Computed values

## tetragonal BaTiO3, Cu_Ti defect
DD-RSH-CAM results
remark: the perfect host is probably unstable at 0 K; a further charge may be stable; this method missed its lab check
most positive stable charge state: 0.00 e